An O atom (of a hydroxyl; neighbours Ga at 1.91 Å (which has 5 O), Zn at 1.94 Å (4 O); H at 0.975 Å; 0.97 Å from the defect) at interstitial H (charge +1; as a hydroxyl; nearest metals Zn at 2.3 Å, Ga at 2.4 Å, Ga at 2.9 Å, Zn at 3.0 Å and Ga at 3.1 Å) in amorphous Ga-Zn oxide (Ga:Zn = 2:1) was studied in HSE06 on r2SCAN geometries (remark: such values missed their lab check; a learned potential made the glass; includes a lasting rearrangement of the glass), where its C_Q(¹⁷O) equals 7.42 MHz and its quadrupolar asymmetry parameter ηQ equals 0.65.

Within HSE06 on r2SCAN geometries, an O atom (bonded to 3 In and 1 Zn; 3.99 Å from the defect) at interstitial H (charge -1; as H on metal; nearest metals In at 1.9 Å, In at 1.9 Å, In at 3.2 Å, In at 3.2 Å and In at 3.5 Å) in amorphous In-Zn mixed oxide with a molar In-to-Zn ratio of 5:1 (remark: such values missed their lab check; a learned potential made the glass; usually not the lowest form at this charge; includes a lasting rearrangement of the glass; the sign means little, as η is near 1) is found to have a C_Q(¹⁷O) of 1.05 MHz.

Within LAK on r2SCAN geometries, an O atom (bonded to 3 Ga; 2.70 Å from the defect) at an O vacancy holding one H (charge -1; as H on metal; the missing O was bonded to 3 Ga; nearest metals Ga at 1.5 Å, Ga at 1.7 Å, Ga at 2.0 Å, Ga at 3.1 Å and Ga at 3.3 Å) in amorphous Ga2O3 (remark: such values missed their lab check; a learned potential made the glass; metals trap two of the electrons) is found to have a C_Q(¹⁷O) of 5.80 MHz.

An O atom (bonded to 2 Ga and 1 Zn at 1.83 to 1.99 Å) in amorphous In-Ga-Zn-O (In:Ga:Zn = 1:3:2) (quenched structure 8, no defects) was studied in LAK on r2SCAN geometries (remark: such values missed their lab check; a learned potential made the glass), where its C_Q(¹⁷O) equals 4.71 MHz.

An O atom (neighbours Ga at 1.93 Å (which has 4 O), Zn at 1.94 Å (4 O), Ga at 2.00 Å (3 O), Zn at 2.07 Å (4 O); 1.7 Å from the defect) at an O vacancy (charge 0; the missing O was bonded to 2 Ga and 1 Zn; nearest metals Ga at 1.4 Å, Zn at 1.8 Å, Ga at 2.0 Å, Zn at 3.1 Å and Zn at 3.2 Å) in amorphous Ga-Zn oxide (Ga:Zn = 1:1) was studied in LAK on r2SCAN geometries (remark: such values missed their lab check; a learned potential made the glass), where its C_Q(¹⁷O) equals -1.55 MHz and its quadrupolar asymmetry parameter ηQ equals 0.57.

An O atom (bonded to 2 In and 1 Ga; 2.96 Å from the defect) at an O vacancy with one H 2.7 Å away (charge -1; as H on metal; the missing O was bonded to 1 In, 1 Ga and 1 Zn; the metals nearest to the vacant site are Zn at 1.8 Å, In at 1.8 Å, In at 2.8 Å, In at 2.9 Å and Ga at 3.1 Å) in amorphous In-Ga-Zn-O (In:Ga:Zn = 4:2:3) was studied in LAK on r2SCAN geometries (remark: such values missed their lab check; a learned potential made the glass; metals trap two of the electrons, and in HSE06 such forms are almost never as stable as charge +1), where its C_Q(¹⁷O) equals 5.15 MHz.

An O atom (bonded to 4 In; 3.06 Å from the defect) at an O vacancy holding two H (charge 0; as two H on metals; the missing O was bonded to 3 In and 1 Zn; nearest metals In at 2.0 Å, In at 2.1 Å, In at 2.4 Å, Zn at 2.7 Å and In at 3.3 Å) in amorphous In-Zn mixed oxide with a molar In-to-Zn ratio of 2:1 was studied in r2SCAN (remark: such values missed their lab check; a learned potential made the glass; the sign means little, as η is near 1), where its C_Q(¹⁷O) equals -1.00 MHz and its quadrupolar asymmetry parameter ηQ equals 0.95.

Within r2SCAN, an O atom (bonded to 2 Ga and 1 Zn; to 3 Ga without the defect; 1.59 Å from the defect) at an O vacancy (charge +2; the missing O was bonded to 1 Ga and 2 Zn; nearest metals Zn at 2.0 Å, Ga at 2.0 Å, Zn at 2.2 Å, Ga at 3.2 Å and Zn at 3.2 Å) in amorphous Ga-Zn mixed oxide with a molar Ga-to-Zn ratio of 1:2 (remark: such values missed their lab check; a learned potential made the glass; includes a lasting rearrangement of the glass) is found to have a C_Q(¹⁷O) of 5.96 MHz and a quadrupolar asymmetry parameter ηQ of 0.80.

An O atom (neighbours Ga at 1.88 Å (which has 4 O), In at 2.07 Å (5 O), In at 2.12 Å (5 O); 2.76 Å from the defect) at an O vacancy with one H 4.1 Å away (charge +1; as H on metal; the missing O was bonded to 2 Ga and 1 Zn; the metals nearest to the vacant site are Zn at 2.0 Å, Ga at 2.5 Å, Ga at 3.3 Å, In at 3.6 Å and In at 3.7 Å) in InGaZnO4 (amorphous, low density, 4.75 g/cm³) was studied in LAK on r2SCAN geometries (remark: such values missed their lab check; a learned potential made the glass; includes a lasting rearrangement of the glass), where its C_Q(¹⁷O) equals 4.98 MHz and its quadrupolar asymmetry parameter ηQ equals 0.52.

Within r2SCAN, an O atom (bonded to 2 In and 1 Ga; 3.37 Å from the defect) at an O vacancy (charge +2; the missing O was bonded to 2 In and 2 Ga; nearest metals In at 1.8 Å, Ga at 2.1 Å, In at 2.2 Å, Ga at 2.6 Å and Ga at 3.4 Å) in amorphous In-Ga mixed oxide with a molar In-to-Ga ratio of 2:1 (remark: such values missed their lab check; a learned potential made the glass; includes a lasting rearrangement of the glass) is found to have a C_Q(¹⁷O) of -3.48 MHz and a quadrupolar asymmetry parameter ηQ of 0.64.

Within LAK on r2SCAN geometries, an O atom (bonded to 4 Zn; 3.32 Å from the defect) at an O vacancy (charge +2; the missing O was bonded to 1 Ga and 2 Zn; nearest metals Ga at 2.4 Å, Zn at 2.7 Å, Zn at 2.7 Å, Zn at 2.7 Å and Zn at 2.8 Å) in amorphous Ga-Zn oxide (Ga:Zn = 1:5) (remark: such values missed their lab check; a learned potential made the glass; the sign means little, as η is near 1) is found to have a C_Q(¹⁷O) of 1.41 MHz.

Within r2SCAN with semicore states, an O atom (bonded to 1 In, 1 Ga and 1 Zn at 1.83 to 2.16 Å) in amorphous In-Ga-Zn-O (In:Ga:Zn = 1:2:1) (quenched structure 5, no defects) (remark: such values missed their lab check; a learned potential made the glass) is found to have a C_Q(¹⁷O) of 6.38 MHz.

Within r2SCAN with semicore states, an O atom (bonded to 1 In, 1 Ga and 1 Zn at 1.84 to 2.08 Å) in amorphous In-Ga-Zn-O (In:Ga:Zn = 2:1:3) (quenched structure 5, no defects) (remark: such values missed their lab check; a learned potential made the glass) is found to have a C_Q(¹⁷O) of 4.86 MHz.

An O atom (bonded to 1 In, 1 Ga and 2 Zn; 2.63 Å from the defect) at interstitial H (charge +1; as a hydroxyl; nearest metals Zn at 2.3 Å, Zn at 2.4 Å, Zn at 2.5 Å, Ga at 2.8 Å and Zn at 2.8 Å) in amorphous In-Ga-Zn oxide (In:Ga:Zn = 1:3:6) was studied in r2SCAN (remark: such values missed their lab check; a learned potential made the glass), where its C_Q(¹⁷O) equals 4.98 MHz and its quadrupolar asymmetry parameter ηQ equals 0.82.

Within r2SCAN, an O atom (bonded to 1 In and 3 Zn; 2.99 Å from the defect) at interstitial H (charge -1; as H on metal; nearest metals Zn at 1.6 Å, In at 1.9 Å, Ga at 3.4 Å, Zn at 3.5 Å and Zn at 3.5 Å) in amorphous In-Ga-Zn-O (In:Ga:Zn = 2:1:2) (remark: such values missed their lab check; a learned potential made the glass; usually not the lowest form at this charge; the sign means little, as η is near 1) is found to have a C_Q(¹⁷O) of 1.52 MHz and a quadrupolar asymmetry parameter ηQ of 0.97.

An O atom (bonded to 3 Ga and 1 Zn at 1.88 to 2.15 Å) in amorphous In-Ga-Zn-O (In:Ga:Zn = 1:4:1) (quenched structure 8, no defects) was studied in LAK on r2SCAN geometries (remark: such values missed their lab check; a learned potential made the glass), where its C_Q(¹⁷O) equals -3.69 MHz.

Within HSE06 on r2SCAN geometries, an O atom (of a hydroxyl; neighbours Ga at 2.02 Å (which has 5 O), Ga at 2.15 Å (5 O), In at 2.32 Å (6 O); H at 0.991 Å; 0.99 Å from the defect) at interstitial H (charge +1; as a hydroxyl; nearest metals Ga at 2.5 Å, Ga at 2.6 Å, In at 2.8 Å, Ga at 2.8 Å and Ga at 2.8 Å) in amorphous In-Ga mixed oxide with a molar In-to-Ga ratio of 1:5 (remark: such values missed their lab check; a learned potential made the glass; includes a lasting rearrangement of the glass; the sign means little, as η is near 1) is found to have a C_Q(¹⁷O) of -4.12 MHz and a quadrupolar asymmetry parameter ηQ of 0.93.

An O atom (bonded to 1 In, 1 Ga and 2 Zn at 1.97 to 2.28 Å) in amorphous In-Ga-Zn-O (In:Ga:Zn = 2:3:1) (quenched structure 6, no defects) was studied in LAK on r2SCAN geometries (remark: such values missed their lab check; a learned potential made the glass), where its C_Q(¹⁷O) equals -2.83 MHz.

An O atom (bonded to 1 In and 2 Ga; 3.20 Å from the defect) at an O vacancy (charge 0; the missing O was bonded to 3 Ga; nearest metals Ga at 1.6 Å, Ga at 1.7 Å, Ga at 2.3 Å, Ga at 2.9 Å and Ga at 3.1 Å) in amorphous In-Ga mixed oxide with a molar In-to-Ga ratio of 1:2 was studied in LAK on r2SCAN geometries (remark: such values missed their lab check; a learned potential made the glass), where its C_Q(¹⁷O) equals 4.21 MHz.

An O atom (bonded to 1 In and 2 Zn; 3.93 Å from the defect) at an O vacancy with one H 3.4 Å away (charge -1; as H on metal; the missing O was bonded to 4 Zn; the metals nearest to the vacant site are In at 1.8 Å, Zn at 1.9 Å, Zn at 1.9 Å, Zn at 2.7 Å and Zn at 3.1 Å) in amorphous In-Zn oxide (In:Zn = 1:3) was studied in r2SCAN (remark: such values missed their lab check; a learned potential made the glass; it may ionize in a larger cell; metals trap two of the electrons, and in HSE06 such forms are almost never as stable as charge +1; the sign means little, as η is near 1), where its C_Q(¹⁷O) equals 2.59 MHz and its quadrupolar asymmetry parameter ηQ equals 0.94.

An O atom (bonded to 4 Zn; 2.55 Å from the defect) at an O vacancy (charge +2; the missing O was bonded to 1 In and 3 Zn; nearest metals Zn at 1.9 Å, Zn at 2.3 Å, In at 2.3 Å, Zn at 2.6 Å and Zn at 2.9 Å) in amorphous In-Zn mixed oxide with a molar In-to-Zn ratio of 1:2 was studied in HSE06 on r2SCAN geometries (remark: such values missed their lab check; a learned potential made the glass), where its C_Q(¹⁷O) equals 3.42 MHz.

An O atom (bonded to 4 In; 3.33 Å from the defect) at an O vacancy (charge 0; the missing O was bonded to 4 In; nearest metals In at 1.7 Å, In at 2.2 Å, In at 2.3 Å, In at 2.6 Å and In at 3.8 Å) in non-crystalline In2O3 was studied in r2SCAN (remark: such values missed their lab check; a learned potential made the glass; it may ionize in a larger cell; includes a lasting rearrangement of the glass), where its C_Q(¹⁷O) equals 1.76 MHz and its quadrupolar asymmetry parameter ηQ equals 0.43.

An O atom (bonded to 2 In, 1 Ga and 1 Zn at 1.84 to 2.27 Å) in amorphous In-Ga-Zn-O (In:Ga:Zn = 10:1:1) (quenched structure 5, no defects) was studied in LAK on r2SCAN geometries (remark: such values missed their lab check; a learned potential made the glass), where its C_Q(¹⁷O) equals -3.38 MHz.

Within LAK on r2SCAN geometries, an O atom (bonded to 3 Ga at 1.88 to 1.96 Å) in amorphous Ga-Zn mixed oxide with a molar Ga-to-Zn ratio of 5:1 (quenched structure 5, no defects) (remark: such values missed their lab check; a learned potential made the glass) is found to have a C_Q(¹⁷O) of 5.40 MHz.

An O atom (bonded to 1 In and 3 Zn; 3.63 Å from the defect) at interstitial H (charge -1; as a hydroxyl; nearest metals Zn at 2.4 Å, Zn at 2.4 Å, Zn at 2.5 Å, Zn at 2.6 Å and Zn at 2.6 Å) in amorphous In-Zn mixed oxide with a molar In-to-Zn ratio of 1:5 was studied in HSE06 on r2SCAN geometries (remark: such values missed their lab check; a learned potential made the glass; it may ionize in a larger cell; metals trap two of the electrons, and in HSE06 such forms are almost never as stable as charge +1; includes a lasting rearrangement of the glass), where its C_Q(¹⁷O) equals -2.55 MHz.

An O atom (bonded to 2 In and 1 Ga at 1.91 to 2.15 Å) in amorphous In-Ga-Zn-O (In:Ga:Zn = 3:1:1) (quenched structure 5, no defects) was studied in r2SCAN with semicore states (remark: such values missed their lab check; a learned potential made the glass), where its C_Q(¹⁷O) equals 5.52 MHz.

Within r2SCAN, an O atom (bonded to 1 In, 2 Ga and 1 Zn; 3.04 Å from the defect) at an O vacancy with one H 2.8 Å away (charge -1; as H on metal; the missing O was bonded to 4 In; the metals nearest to the vacant site are In at 1.7 Å, In at 2.0 Å, In at 2.2 Å, In at 2.4 Å and Ga at 3.4 Å) in amorphous In-Ga-Zn-O (In:Ga:Zn = 3:2:1) (remark: such values missed their lab check; a learned potential made the glass; it may ionize in a larger cell; metals trap two of the electrons, and in HSE06 such forms are almost never as stable as charge +1) is found to have a C_Q(¹⁷O) of -2.87 MHz and a quadrupolar asymmetry parameter ηQ of 0.71.

An O atom (bonded to 3 In and 1 Ga; to 4 In and 1 Ga without the defect; 2.62 Å from the defect) at interstitial H (charge +1; as a hydroxyl; nearest metals Ga at 2.7 Å, In at 2.7 Å, In at 2.8 Å, In at 2.9 Å and In at 3.0 Å) in amorphous In-Ga-Zn-O (In:Ga:Zn = 4:1:1) was studied in r2SCAN (remark: such values missed their lab check; a learned potential made the glass; includes a lasting rearrangement of the glass), where its C_Q(¹⁷O) equals 2.49 MHz and its quadrupolar asymmetry parameter ηQ equals 0.48.

Within LAK on r2SCAN geometries, an O atom (bonded to 4 In; 2.58 Å from the defect) at an O vacancy with one H 3.7 Å away (charge -1; as H on metal; the missing O was bonded to 2 In and 1 Ga; the metals nearest to the vacant site are In at 2.0 Å, In at 2.0 Å, In at 3.4 Å, In at 3.4 Å and In at 3.5 Å) in amorphous In-Ga mixed oxide with a molar In-to-Ga ratio of 3:1 (remark: such values missed their lab check; a learned potential made the glass; metals trap two of the electrons, and in HSE06 such forms are almost never as stable as charge +1) is found to have a C_Q(¹⁷O) of -1.76 MHz.

Within r2SCAN, an O atom (bonded to 1 In, 1 Ga and 1 Zn; 3.14 Å from the defect) at an O vacancy (charge +2; the missing O was bonded to 2 In and 1 Ga; nearest metals Ga at 1.8 Å, In at 2.4 Å, In at 2.6 Å, Zn at 3.2 Å and In at 3.5 Å) in amorphous In-Ga-Zn-O (In:Ga:Zn = 5:1:6) (remark: such values missed their lab check; a learned potential made the glass) is found to have a C_Q(¹⁷O) of 4.47 MHz and a quadrupolar asymmetry parameter ηQ of 0.59.

An O atom (bonded to 1 In and 3 Zn; 3.55 Å from the defect) at interstitial H (charge +1; as a hydroxyl; nearest metals Zn at 2.5 Å, Zn at 2.5 Å, Zn at 2.5 Å, In at 2.7 Å and In at 2.8 Å) in amorphous In-Zn oxide (In:Zn = 1:1) was studied in HSE06 on r2SCAN geometries (remark: such values missed their lab check; a learned potential made the glass; includes a lasting rearrangement of the glass), where its C_Q(¹⁷O) equals 1.73 MHz.